{"formula": "free-standing Hf0.5Zr0.5O2 slab (parent phase: antipolar orthorhombic Pbca, orientation: (211), cation layers: 5)", "case": "indexed on a 10.0 × 5.2 × 5.1 Å cell, Hf and Zr in alternate planes, with 4 × (O replaced by 2 F) on each face per 90 Å² cell", "xc": "r2SCAN+rVV10", "remark": "not checked against measurements; the k-mesh can miss a band edge", "ionisation energy I measured to the upper of the slab's two vacuum levels [eV]": 8.29, "ionization energy (IE) on the side with the lower vacuum energy [eV]": 8.22, "electron affinity (EA) at the higher-vacuum-level face [eV]": 3.81, "electron affinity Eea of the termination with the lower vacuum energy [eV]": 3.74, "calculated energy band gap (counting any surface states) [eV]": 4.5}
{"formula": "a free-standing (010) film of 6 cation layers cut from polar orthorhombic (Pmn21) HfO2", "case": "indexed on a 3.4 × 5.1 × 3.8 Å cell, with 2 H2O taken up on each face per 26 Å² cell", "xc": "one-shot HSE06 on r2SCAN+rVV10 orbitals and geometries", "remark": "not checked against measurements; sensitive to the arrangement of H; the k-mesh can miss a band edge", "mean ionization potential (IP) of the top and bottom surfaces [eV]": 7.25, "average electron affinity (EA) of the top and bottom surfaces [eV]": 1.17, "calculated energy band gap (counting any surface states) [eV]": 6.1}